DFT results

When P on Co's site in CoSi [P213] is calculated with GGA-PBEsol (remark: not checked against measurements; may not be converged with the cell's size), the ΔE_f relative to the most stable P site (Co-rich limit set by E_f = 0 for a native defect) is 5.93 eV, the ΔE_f relative to the most stable P site (Si-rich limit set by E_f = 0 for a native defect) is 1.86 eV and the E_f − E_f,min for P sites at mid-range chemical potentials is 3.90 eV.

When the V_Ni–H complex in nickel monosilicide (NiSi) [#62] is calculated with PBEsol on rescaled r2SCAN geometries (remark: not checked against measurements), the log₁₀(N_vac/N_host) for a trapped H fraction of 0.5 at T = 100 °C is -4.4, the log₁₀(N_vac/N_host) for a trapped H fraction of 0.5 at T = 400 °C is -2.7 and the log₁₀(N_vac/N_host) for a trapped H fraction of 0.5 at T = 800 °C is -1.9.

When gaseous Nb(NMe2)2⁺ (triplet, cation of: bis(dimethylamido)niobium) is calculated with ωB97X-D3(BJ), the zero-point energy is 4.482 eV.

We ran HSE06 on r2SCAN geometries on a Ga atom (bonded to 4 O; 3.80 Å from the defect) at an O vacancy holding two H (charge 0; as two H on metals; the missing O was bonded to 3 In and 1 Zn; nearest metals In at 1.8 Å, Zn at 2.0 Å, In at 2.2 Å, In at 2.6 Å and Ga at 3.5 Å) in amorphous InGaZnO4 (remark: such values missed their lab check; a learned potential made the glass; includes a lasting rearrangement of the glass) and found that its ⁷¹Ga NMR quadrupolar coupling parameter C_Q is 11.9 MHz.

When lithium diffusion by exchange with a vacancy in moly disilicide (MoSi₂) [#139] (Si-site substitutional–vacancy pair, vacancy also on the Si site) is calculated with RPBE on r2SCAN geometries (remark: not checked against measurements; activation energies built on it missed their lab check), the migration barrier within the (001) plane is 0.40 eV, the upper bound on the migration barrier for three-dimensional diffusion is 1.77 eV and the E_saddle,max (solute hops) − E_min (solute–vacancy pair) is 0.10 eV.

We ran r²SCAN on aluminium oxide (Al₂O₃) [#167] (corundum structure, (01-12)[0-111] shear, all other stress components relaxed) and found that its τ_true at shear strain γ = 18.4% is 31.1 GPa, its τ_true at shear strain γ = 18.8% is 30.7 GPa, its τ_true at shear strain γ = 19.2% is 19.1 GPa and its τ_true at shear strain γ = 21% is 13.4 GPa.

We ran GGA-PBEsol on vacancy-compensated Co-doped Hf₀.₅Zr₀.₅O₂ in the antipolar Pbca structure, 9.38% Co on cation sites, 4.69% V_O on O sites (fully relaxed Zr₁₅Hf₁₄Co₃O₆₁ supercell, one special quasi-random structure) (remark: not checked against measurements) and found that its calculated band gap (counting any defect levels) is 0.4 eV.

We ran detailed balance with unit sticking on RPBE//rev-vdW-DF2 on CHCCCH/Mo(321) (remark: the same calculation in rev-vdW-DF2 missed its lab check on binding energies) and found that its base-10 logarithm of the desorption rate constant in s⁻¹ at 200 °C is -29.6, its base-10 logarithm of the desorption rate constant in s⁻¹ at 300 °C is -21.3 and its base-10 logarithm of the desorption rate constant in s⁻¹ at 400 °C is -15.4.